{"formula": "α-cristobalite SiO2(101) with 4.9 single silanols per nm²", "case": "band of the N-H stretch of NH bonded to Mo and N (mixed with the symmetric N-H stretch of weakly hydrogen-bonded NH2 bonded to N; one mode per cell) at the reacting site after the step O-MoCl4* + N2H4 → O-MoCl3(NHNH2)* + HCl (earlier: MoCl5 binds at O-H and loses Cl as HCl), 1.6 nm² cell", "xc": "rev-vdW-DF2", "remark": "not checked against measurements; the product may have lower forms", "out-of-plane IR intensity per cell [km/mol]": 1.2}